Calculated properties

Calculations on Ag$_{5}$Cl$_{2}$PS$_{4}$ in Amm2 with r2SCAN yield a formation energy of -0.4 eV/atom.